Crystal  Symmetry  Method  Result
CaAu6Zn3  P1  DFT-r2SCAN  Au 5d electron count per atom (filled states) 9.8; occupied Au 5d band center relative to the Fermi level -4.83 eV; Zn 3d electron count per atom (filled states) 10; occupied Zn 3d band center relative to the Fermi level -7.73 eV
C6H4F3N  P212121  r2SCAN+rVV10  C 2p electron count per atom (filled states) 2.5; carbon 2p band centre (filled states only, valence band top at zero) -5.84 eV; H 1s electron count per atom (filled states) 0.6; hydrogen 1s band centre (filled states only, valence band top at zero) -7.12 eV; N 2p electron count per atom (filled states) 4.1; nitrogen 2p band centre (filled states only, valence band top at zero) -5.73 eV
orthorhombic Cu2NiSe2  Ibam  r2SCAN + spin-orbit coupling  μ_orb of Cu (spins ∥ b) 0.004 Bohr magnetons; μ_orb of Ni (spins ∥ b) 0.053 Bohr magnetons; Cu orbital magnetic moment (spin quantization axis along c) 0.002 Bohr magnetons; Ni orbital magnetic moment (spin quantization axis along c) 0.039 Bohr magnetons
orthorhombic BaSm2S4  Pnma  r2SCAN+rVV10  compression modulus 55 GPa
tetragonal CaIn6Ga  P4/mmm  DFT-r2SCAN  average Bader volume of Ca 15.1 Å^3; average Bader volume of In 27.6 Å^3; average Bader volume of Ga 21.8 Å^3
Ag3HfF8  Pm-3m  DFT-r2SCAN  electric field gradient Vzz at Ag -8.35 ×10²¹ V/m²; η of the EFG at Ag 0.00; electric field gradient Vzz at Hf 0.00 ×10²¹ V/m²; electric field gradient Vzz at F 4.18 ×10²¹ V/m²; η of the EFG at F 0.00
monoclinic C3H4Cl2N4O4  Cc  r2SCAN+rVV10  C 2p electron count per atom (filled states) 2.3; carbon 2p band centre (filled states only, valence band top at zero) -5.61 eV; H 1s electron count per atom (filled states) 0.6; hydrogen 1s band centre (filled states only, valence band top at zero) -5.20 eV; O 2p electron count per atom (filled states) 4.3; oxygen 2p band centre (filled states only, valence band top at zero) -4.37 eV
trigonal Bi4VTe7  P-3m1  r2SCAN+rVV10  shear elastic modulus 19.7 GPa; Young's modulus (Y) 48.9 GPa; Poisson's coefficient ν 0.24; calculated density 7.46 g/cm³; B 29.6 GPa; universal elastic anisotropy index 1.4
tetragonal La4Ag3Zn  P4/mmm  DFT-r2SCAN  compression modulus 53 GPa
LiCuMg2O4  C2/c  r2SCAN + spin-orbit coupling  spin splitting ΔEVB 0.00 meV; coefficient α of the SOC-induced valence-band spin splitting 0.00 eV Å; conduction-band spin splitting 0.00 meV; spin-splitting coefficient αCB 0.00 eV Å
trigonal NaTlZnF6  P-31c  DFT-r2SCAN  heat of formation -2.4 eV atom⁻¹
rhombohedral ordered Rb0.5Na0.5AlBr4  R-3  r2SCAN+rVV10  Rb 4p electron count per atom (filled states) 6.0; rubidium 4p band centre (filled states only, valence band top at zero) -9.11 eV; Al 3p electron count per atom (filled states) 1.6; Br 4p electron count per atom (filled states) 5.5; bromine 4p band centre (filled states only, valence band top at zero) -1.22 eV
monoclinic Ba2YCu5S6  C2/m  DFT-r2SCAN  average Bader volume of Ba 25.4 Å^3; average Bader volume of Y 14.2 Å^3; average Bader volume of Cu 13.2 Å^3; average Bader volume of S 25.2 Å^3
orthorhombic CdP3  Pmmn  DFT-r2SCAN  g(EF) 0.090 per eV per atom
orthorhombic La3YV4O16  C222  DFT-r2SCAN  energy offset between the first and second valence bands 0.00 eV
rhombohedral CaTiTa(PO4)3  R3c  r2SCAN+U  average Bader volume of Ca 13.3 Å^3; average Bader volume of Ti 8.1 Å^3; average Bader volume of Ta 10.7 Å^3; average Bader volume of P 2.8 Å^3; average Bader volume of O 16.3 Å^3
monoclinic Ti3VMo  C2/m  DFT-r2SCAN  Ti 3d partial density of states at the Fermi level per eV per Ti atom 1.07; V 3d partial density of states at the Fermi level per eV per V atom 0.82; Mo 4d partial density of states at the Fermi level per eV per Mo atom 0.64
EuRhF6  Fm-3m  DFT-r2SCAN  magnetic moment on the europium atom 6.01 Bohr magnetons; magnetic moment on the rhodium atom -0.10 Bohr magnetons
orthorhombic YScCo2Ga  Imm2  DFT-r2SCAN  electric field gradient Vzz at Co 1.32 ×10²¹ V/m²; η of the EFG at Co 0.88; size of the Co NMR quadrupolar coupling CQ 13.4 MHz; highest zero-field quadrupole resonance frequency of the Co nuclei 2.63 MHz; electric field gradient Vzz at Ga 9.09 ×10²¹ V/m²; η of the EFG at Ga 0.81
tetragonal CoRhIr6  P4/mmm  DFT-r2SCAN  heat of formation 0.0 eV atom⁻¹
orthorhombic CdPa2O6  Immm  DFT-r2SCAN  Pa–O nearest-neighbor distance 2.23 Å; Cd–O nearest-neighbor distance 2.40 Å
KMgAlSb2  C2/m  r2SCAN+rVV10  size of the Mg NMR quadrupolar coupling CQ 3.35 MHz; highest zero-field quadrupole resonance frequency of the Mg nuclei 0.942 MHz; electric field gradient Vzz at Al -1.20 ×10²¹ V/m²; η of the EFG at Al 0.89; size of the Al NMR quadrupolar coupling CQ 4.27 MHz; highest zero-field quadrupole resonance frequency of the Al nuclei 1.15 MHz
orthorhombic Pb6CdTeO10  C2221  DFT-r2SCAN  average Bader volume of Pb 23.6 Å^3; average Bader volume of Cd 15.7 Å^3; average Bader volume of Te 8.8 Å^3; average Bader volume of O 14.0 Å^3
tetragonal LaRhPdSbAs  P4/nmm  DFT-r2SCAN  ε2 at 3 eV excluding the intraband (Drude) term 10; ε2 at 5 eV excluding the intraband (Drude) term 8.2
rhombohedral Nb2VFe3  R-3m  DFT-r2SCAN  shear elastic modulus 82.8 GPa; Young's modulus (Y) 217 GPa; Poisson's coefficient ν 0.31; calculated density 8.07 g/cm³; B 189 GPa; universal elastic anisotropy index 0.36
monoclinic AgGa5Se8  C2  DFT-r2SCAN  average Ag Bader charge 0.29 e; average Ga Bader charge 1.07 e; average Se Bader charge -0.70 e
orthorhombic SrCaAu3  Cmcm  DFT-r2SCAN  plasma frequency ωp 3.98 eV; Fermi-surface rms average of vF 6.54 ×10⁵ m/s; ρλ 21.7 ×10⁻¹⁶ Ω m²; minimum plasma frequency 3.69 eV; Drude plasma energy (maximum over directions) 4.44 eV; electrical resistivity times electron mean free path (ρ·λ) for transport along the best axis 17.4 ×10⁻¹⁶ Ω m²
monoclinic Li4AlCrO6  C2  r2SCAN+U  magnetization 0.12 T
Na2Ca(CO3)2  R-3  DFT-r2SCAN  heat of formation -2.1 eV atom⁻¹
monoclinic Ni2Ru2Ir  P21/m  DFT-r2SCAN  ε2 at 3 eV excluding the intraband (Drude) term 26; ε2 at 5 eV excluding the intraband (Drude) term 6.9
Y2MnNi9  P4/mmm  DFT-r2SCAN  magnetic moment on the yttrium atom -0.07 Bohr magnetons; magnetic moment on the manganese atom 3.65 Bohr magnetons
monoclinic KPrP4O12  C2/c  DFT-r2SCAN  electric field gradient Vzz at K -0.93 ×10²¹ V/m²; η of the EFG at K 0.50; size of the K NMR quadrupolar coupling CQ 1.35 MHz; highest zero-field quadrupole resonance frequency of the K nuclei 0.703 MHz